- near-interfacial dangling bond on a C atom that replaces a top-layer Si and bonds to three other C atoms in SiO2-covered polar-face 4H-SiC (model 4), 0.9 Å into the 4H-SiC from interface 1, the Si face, (0001), of 4H-SiC against SiO2, total charge 0, reaction: C• + HF → C-F + H: r²SCAN+rVV10 (remark: one path at one site in one model; not checked against measurements) energy of the initial state relative to the neutral dangling bond alone and HF in the gas -0.43 eV, energy of the transition state relative to the neutral dangling bond alone and HF in the gas 2.01 eV, energy of the final state relative to the neutral dangling bond alone and HF in the gas 1.24 eV, reaction energy from separated reactants to separated products 1.34 eV
- SiO2 on Si0.75Ge0.25(001) strained to Si, Si dangling bond (backed by two Si and one Ge, a model of the Pb1 centre) near the interface, 1.0 Å into the Si0.75Ge0.25 from interface 1, total charge 0, reaction: Si• + HF → Si-F + H: HSE06 (remark: one path at one site in one model; an end point may not be fully relaxed; the path dips below its start; not checked against measurements) energy of the initial state relative to the neutral dangling bond alone and HF in the gas -0.06 eV
- Ga DB backed by three N atoms near the interface of SiO2 with the polar faces of Al0.25Ga0.75N, 0.6 Å into the Al0.25Ga0.75N from interface 1, the metal face, (0001), of Al0.25Ga0.75N against SiO2, total charge 0, reaction: Ga• + HF → Ga-F + H: RPBE (remark: one path at one site in one model; the released atom ends up bonded, not free; an end point may not be fully relaxed; not checked against measurements) energy of the initial state relative to the neutral dangling bond alone and HF in the gas -0.13 eV, reaction energy from separated reactants to separated products 0.14 eV
- silicon dangling bond backed by two Si and one Ge near the interface of HfO2/SiO2 on Si0.75Ge0.25(001) biaxially strained to Si, 0.4 Å into the Si0.75Ge0.25 from interface 1, the upper (001) face of Si0.75Ge0.25 against SiO2, total charge 0, reaction: among the atoms of Si• + HF, a step that breaks Ge-Si, Hf-F and O-H and forms Si-F and Si-H: HSE06 (remark: one path at one site in one model; not checked against measurements) energy of the initial state relative to the neutral dangling bond alone and HF in the gas -1.75 eV, energy of the final state relative to the neutral dangling bond alone and HF in the gas -0.83 eV, reaction energy from separated reactants to separated products 0.26 eV
- a Si dangling bond (backed by three O) near the interface of SiO2 on Si0.5Ge0.5(001) strained to Si, 3.6 Å into the amorphous SiO2 from interface 2, total charge 0, reaction: Si• + HF → Si-F + H: RPBE (remark: one path at one site in one model; the released atom ends up bonded, not free; not checked against measurements) energy of the initial state relative to the neutral dangling bond alone and HF in the gas -0.05 eV, reaction energy from separated reactants to separated products -0.68 eV
- unsaturated bond on a Si atom bonded to three O atoms, close to the interface of SiO2 on Si(110), 4.3 Å into the amorphous SiO2 from interface 2, total charge 0, reaction: Si• + HF → Si-F + H: HSE06 (remark: one path at one site in one model; the released atom ends up bonded, not free; may include a change elsewhere in the stack; the reactants have a lower arrangement; not checked against measurements) energy of the initial state relative to the neutral dangling bond alone and HF in the gas 0.24 eV
- arsenic dangling bond with two Ga back-bond neighbors near the interface between Al2O3 and As-terminated GaAs(001), 0.7 Å into the GaAs from interface 1, the upper As-terminated (001) face of GaAs against Al2O3, total charge 0, reaction: among the atoms of As• + HF, a step that breaks As-As, O-Al and F-H and forms As-H, As-As and Al-F: HISS (remark: one path at one site in one model; an end point may not be fully relaxed; may include a change elsewhere in the stack; not checked against measurements) energy of the initial state relative to the neutral dangling bond alone and HF in the gas -0.09 eV, reaction energy from separated reactants to separated products 0.20 eV
- dangling bond of C3≡Si• type near the Al2O3/4H-SiC(0001) interface, 0.8 Å into the 4H-SiC from interface 1, the Si face, (0001), of 4H-SiC against Al2O3, total charge 0, reaction: Si• + HF → Si-F + H: HISS (remark: one path at one site in one model; not checked against measurements) energy of the initial state relative to the neutral dangling bond alone and HF in the gas -0.35 eV, energy of the final state relative to the neutral dangling bond alone and HF in the gas -0.09 eV, reaction energy from separated reactants to separated products -0.74 eV
- Si dangling bond back-bonded to two Si and one O near the HfSiO4/Si(001) interface, 0.6 Å into the Si from interface 2, the lower (001) face of Si against HfSiO4, total charge 0, reaction: Si• + HF → Si-F + H: HSE06 (remark: one path at one site in one model; the released atom ends up bonded, not free; an end point may not be fully relaxed; the path dips below its start; not checked against measurements) energy of the initial state relative to the neutral dangling bond alone and HF in the gas -0.13 eV
- Si DB backed by three Si atoms near the Si(001)/Al2O3 interface, 0.5 Å into the Si from interface 2, the lower (001) face of Si against Al2O3, total charge 0, reaction: Si• + HF → Si-F + H: HISS (remark: one path at one site in one model; the released atom ends up bonded, not free; an end point may not be fully relaxed; the path dips below its start; not checked against measurements) energy of the initial state relative to the neutral dangling bond alone and HF in the gas -0.28 eV
- a Ge dangling bond (backed by two O and one Ge) near the interface of GeO2 on Ge(001) (model 2), 1.1 Å into the amorphous GeO2 from interface 1, total charge 0, reaction: Ge• + HF → Ge-F + H: RPBE (remark: one path at one site in one model; an end point may not be fully relaxed; the path dips below its start; not checked against measurements) energy of the initial state relative to the neutral dangling bond alone and HF in the gas 0.31 eV
- Si• with Ge, O and Si back bonds near the interface of HfO2/SiO2 on Si0.5Ge0.5(001) coherently strained to Si, 0.7 Å into the Si0.5Ge0.5 from interface 1, the upper (001) face of Si0.5Ge0.5 against SiO2, total charge 0, reaction: Si• + HF → Si-F + H: HISS (remark: one path at one site in one model; the released atom ends up bonded, not free; an end point may not be fully relaxed; not checked against measurements) energy of the initial state relative to the neutral dangling bond alone and HF in the gas -0.05 eV, energy of the transition state relative to the neutral dangling bond alone and HF in the gas 1.17 eV, energy of the final state relative to the neutral dangling bond alone and HF in the gas -0.73 eV, reaction energy from separated reactants to separated products -0.16 eV